{"formula": "trigonal BPt", "sg": "P-3m1, trigonal", "case": "(10-10)-oriented surface, 8.0 Å thick film", "xc": "PBEsol", "vacuum work function [eV]": 5.4}
{"formula": "ErZn", "case": "(110)-oriented film, ca. 7 Å thick, outermost erbium exchanged for yttrium", "xc": "r²SCAN", "vacuum work function [eV]": 3.7}
{"formula": "Pd2Au6Al", "case": "(100) film, about 14 Å thick (on the ordered crystal's own axes)", "xc": "r²SCAN", "vacuum work function [eV]": 5.0}
{"formula": "hexagonal Ga₃Ge₂NiSc₃", "sg": "P-62m, hexagonal", "case": "(10-10)-oriented surface, 22.9 Å thick film", "xc": "HSEsol", "vacuum work function [eV]": 3.6}
{"formula": "TiPt2Al4", "sg": "R-3m", "case": "(11-20) surface, 10.7 Å film", "xc": "r²SCAN", "remark": "doubtful", "vacuum work function [eV]": 4.6}
{"formula": "rhombohedral CaMgSc₂Zn₄", "sg": "R-3m, rhombohedral", "case": "(10-10)-oriented surface, 4.1 Å thick film", "xc": "r²SCAN", "vacuum work function [eV]": 3.2}
{"formula": "tetragonal Se₄Ti₅", "sg": "I4/m, tetragonal", "case": "(101)-oriented surface, 12.9 Å thick film", "xc": "LDA", "vacuum work function [eV]": 3.4}
{"formula": "orthorhombic N₄VW₃", "sg": "Imm2, orthorhombic", "case": "(100)-oriented surface, 7.1 Å thick film", "xc": "PBEsol", "vacuum work function [eV]": 4.6}
{"formula": "orthorhombic Mo₂Ta₂W", "sg": "Fmm2, orthorhombic", "case": "(010)-oriented surface, 9.1 Å thick film", "xc": "r2SCAN+SOC", "vacuum work function [eV]": 4.7}
{"formula": "SeZr₃", "case": "(110)-oriented film, ca. 8 Å thick, outermost zirconium exchanged for hafnium", "xc": "r²SCAN", "vacuum work function [eV]": 3.3}
{"formula": "orthorhombic AlGa₂Ru₃", "sg": "Cmmm, orthorhombic", "case": "(010)-oriented surface, 12.7 Å thick film", "xc": "TM", "vacuum work function [eV]": 4.7}
{"formula": "TaRhGe", "sg": "Pnma", "case": "(010) surface, 3.8 Å film", "xc": "TASK", "vacuum work function [eV]": 4.2}
{"formula": "hexagonal SiTi₂", "sg": "P6₃/mmc, hexagonal", "case": "(10-10)-oriented surface, 15.2 Å thick film", "xc": "r²SCAN", "vacuum work function [eV]": 4.1}
{"formula": "trigonal Ni₆Sc₂Si", "sg": "P-3m1, trigonal", "case": "(0001)-oriented surface, 21.2 Å thick film", "xc": "LDA", "vacuum work function [eV]": 4.9}
{"formula": "tetragonal NbPd₄", "sg": "I4/m, tetragonal", "case": "(100)-oriented surface, 15.6 Å thick film", "xc": "HSE06", "vacuum work function [eV]": 4.2}
{"formula": "tetragonal GaPt₅Zn₄", "sg": "P4/mmm, tetragonal", "case": "(110)-oriented surface, 8.0 Å thick film", "xc": "r²SCAN", "vacuum work function [eV]": 4.8}
{"formula": "tetragonal In₂PdSn₄Sr₂", "sg": "I4/mmm, tetragonal", "case": "(101)-oriented surface, 17.0 Å thick film", "xc": "r2SCAN+D3(BJ)-ATM", "vacuum work function [eV]": 3.8}
{"formula": "hexagonal CoGaY", "sg": "P-62m, hexagonal", "case": "(10-10)-oriented surface, 17.9 Å thick film", "xc": "r²SCAN", "vacuum work function [eV]": 3.0}
{"formula": "orthorhombic InTi", "sg": "Pmma, orthorhombic", "case": "(001)-oriented surface, 10.2 Å thick film", "xc": "PBEsol", "vacuum work function [eV]": 4.7}
{"formula": "rhombohedral AuCo₂Sn₄", "sg": "R-3m, rhombohedral", "case": "(0001)-oriented surface, 9.0 Å thick film", "xc": "r²SCAN", "vacuum work function [eV]": 4.3}
{"formula": "tetragonal CuFe₂Ni₃", "sg": "P4/mmm, tetragonal", "case": "(110)-oriented surface, 3.5 Å thick film", "xc": "PBEsol+SOC", "vacuum work function [eV]": 4.7}
{"formula": "monoclinic AuMg₈Rh₂", "sg": "C2/m, monoclinic", "case": "(001)-oriented surface, 12.4 Å thick film", "xc": "PBEsol", "vacuum work function [eV]": 3.1}
{"formula": "tetragonal CuPt₂", "sg": "I4/mmm, tetragonal", "case": "(001)-oriented surface, 5.6 Å thick film", "xc": "PBEsol", "vacuum work function [eV]": 5.8}
{"formula": "orthorhombic CaCu₂In", "sg": "Pmma, orthorhombic", "case": "(001)-oriented surface, 14.3 Å thick film", "xc": "HISS", "vacuum work function [eV]": 3.6}
{"formula": "hexagonal Co₂Sn₃", "sg": "P6₃/mmc, hexagonal", "case": "(0001)-oriented surface, 12.6 Å thick film", "xc": "r²SCAN", "vacuum work function [eV]": 4.3}
{"formula": "tetragonal Al₄Mo", "sg": "I4/m, tetragonal", "case": "(001)-oriented surface, 10.5 Å thick film", "xc": "r²SCAN", "vacuum work function [eV]": 4.5}
{"formula": "rhombohedral Ba₂PtSi", "sg": "R3m, rhombohedral", "case": "(11-20)-oriented surface, 8.6 Å thick film", "xc": "HSE06", "vacuum work function [eV]": 2.3}
{"formula": "VNiGa", "sg": "I4mm", "case": "(110) surface, 7.5 Å film", "xc": "PBEsol", "vacuum work function [eV]": 4.5}
{"formula": "tetragonal Ca₂LaNi", "sg": "P4mm, tetragonal", "case": "(110)-oriented surface, 10.0 Å thick film", "xc": "PBEsol", "vacuum work function [eV]": 2.9}
{"formula": "tetragonal MoNiTi₄", "sg": "P4/mmm, tetragonal", "case": "(110)-oriented surface, 6.6 Å thick film", "xc": "WC", "vacuum work function [eV]": 3.9}
{"formula": "tetragonal FO₄Rb₃", "sg": "I4/mmm, tetragonal", "case": "(110)-oriented surface, 11.4 Å thick film", "xc": "LDA", "vacuum work function [eV]": 3.9}
{"formula": "tetragonal BiYZr", "sg": "I4/mmm, tetragonal", "case": "(100)-oriented surface, 4.3 Å thick film", "xc": "mBEEF", "vacuum work function [eV]": 3.6}